Simulation summary

orthorhombic ordered Si0.5Ge0.5 [Pmna, #53], biaxial ε_∥ = -2%, (001) plane by DFT (PBEsol) -> average volume per atom 20.9 Å³/atom
AgIn [P-6m2], -2% biaxial strain in the (11-20) plane by MACE-MPA-0 (machine-learned potential) -> average volume per atom 21.0 Å³/atom
hexagonal tungsten(IV) sulfide (WS2) [P63/mmc, #194], biaxial ε_∥ = +1.6%, (0001) plane by PBE+D3(BJ) -> strain energy E_s 8.003 meV/atom, average in-plane stress (tensile positive) 4.591 GPa
monoclinic Sn2OF2 [C2/m, #12], biaxially strained by +1% in the (001) plane, cell otherwise fixed by rev-vdW-DF2 -> strain energy E_s 0.005 meV/atom, average in-plane stress (tensile positive) 0.470 GPa